PbZn2O4 (Cmmm, orthorhombic) by PBEsol → electronic density of states near the Fermi level (within about 0.2 eV) 0.120 states/eV per atom